Calculated properties

[DFT-HSE06] (001) tetragonal Pt8Te surface in I4/mmm, t_film = 4.0 Å (remark: doubtful): density of states within about 0.2 eV of the Fermi energy = 0.874 states/eV per atom
[LAK] KNaTiF6 in P312, neutral Cu interstitial, 27-atom cell, from the pure elements (remark: doubtful: it includes the strain energy of another functional's geometry): formation energy E_f = 2.12 eV
[DFT-PBEsol] Y5Zn in P4/mmm: a = 3.518 angstrom, unit-cell parameter c = 13.50 angstrom, crystallographic density Dx = 5.069 g/cm3, nearest-neighbor distance averaged over all atoms = 3.268 angstrom, minimum nearest-neighbour distance = 3.032 angstrom
[DFT-r2SCAN] orthorhombic ScAl2 in Cmmm, neutral aluminum vacancy (V_Al), cell size N_atoms = 72: density of states within about 0.4 eV of the Fermi energy = 0.395 states/eV per atom
[DFT-HSE06] (001) tetragonal RhAu8 surface in I4/mmm, t_film = 6.1 Å (remark: doubtful: it includes the strain energy of another functional's geometry): surface energy per unit area = 1.13 J/m2
[DFT-r2SCAN] Ba6PtS5 in C2/m: a = 7.862 angstrom, b = 13.62 angstrom, unit-cell parameter c = 7.864 angstrom
[BLYP] Ta5AlSi2 in Fmmm, Sn substituting for Al, 1 in 4 (remark: doubtful: it includes the strain energy of another functional's geometry): substitutional energy = 1.41 eV
[DFT-HSE06] tetragonal La2CoZnBi in P4/mmm, neutral bismuth-on-cobalt antisite (Bi_Co), cell size N_atoms = 30: density of states within about 0.4 eV of the Fermi energy = 0.302 states/eV per atom
[DD-r²SCANH] hexagonal perovskite BaNiO3: calculated largest gap near EF = 3.595 eV, calculated HOMO-LUMO gap = 3.595 eV
[DFT (LDA)] hexagonal MnNiP in P-62m, platinum dopant on a nickel site (Pt_Ni), 16.7% Pt doping: density of states within about 0.4 eV of the Fermi energy = 0.704 states/eV per atom, spin polarisation near the Fermi level = -41.71 %, M_tot per cell = 13.03 μB, maximum local spin moment = 2.187 μB
[DFT-HSE06] Pt3Cu2 in P-3m1, (10-10) surface, 7.0 Å film: density of states within about 0.2 eV of the Fermi energy = 0.500 states/eV per atom
[HSE12s] cubic FePd7 in Fm-3m, neutral palladium-on-iron antisite (Pd_Fe), cell size N_atoms = 32: density of states within about 0.4 eV of the Fermi energy = 0.471 states/eV per atom, spin polarisation near the Fermi level = -71.22 %, M_tot per cell = 22.53 μB, maximum local spin moment = 4.013 μB
[HSEsol] (010) monoclinic InAuNiSn surface in C2/m, t_film = 10.3 Å: WF = 4.59 eV
[DFT-r2SCAN] (110) cubic RuFeAl2 surface in Fm-3m, t_film = 6.2 Å: net magnetic moment μ = 0.69 μ_B/atom
[DFT-HSE06] monoclinic Na3Cu2SbO6 in C2/m (remark: not the ground state): calculated largest gap near EF = 3.365 eV, calculated HOMO-LUMO gap = 3.365 eV, maximum local spin moment = 0.746 μB
[DFT-PBEsol] Ta5Co in C2/m: density of states within about 0.2 eV of the Fermi energy = 0.710 states/eV per atom, G_VRH = 76.82 GPa, modulus of elasticity (Hill average) = 206.2 GPa, Poisson's ratio νH in the Hill approximation = 0.342, polycrystalline P-wave velocity = 4.437 km s⁻¹, isotropic aggregate VS = 2.173 km s⁻¹
[DFT-r2SCAN] BaSr2Mn2Si4O14 in C2: maximum local spin moment = 3.433 μB
[r²SCAN+rVV10] Mn2CoAl2B2 in Cmmm, (100) surface, 5.7 Å film: net magnetic moment μ = 0.85 μ_B/atom
[HISS] rhombohedral Cr9Ru4 in R-3m: density of states within about 0.4 eV of the Fermi energy = 0.430 states/eV per atom
[DFT-HSE06] Ta2Pt9Ag in P4/mmm, neutral Pt vacancy (site 4 of 4), 24-atom cell: density of states within about 0.4 eV of the Fermi energy = 0.286 states/eV per atom
[DFT-HSE06] monoclinic Cs2Ga2As2O in C2/m: formation energy per atom = -0.90 eV/atom
[DFT-HSE06] (110) monoclinic Sr2Mn2SnO8 surface in C2/m, t_film = 15.5 Å: IP = 5.86 eV
[vdW-DF-cx] orthorhombic SiSe in Cmc21: hole effective mass (harmonic mean over directions) = 2.166 m_0
[DFT-r2SCAN] tetragonal NbRhPtPd in I-4m2, neutral rhodium vacancy (V_Rh), cell size N_atoms = 32: density of states within about 0.4 eV of the Fermi energy = 0.631 states/eV per atom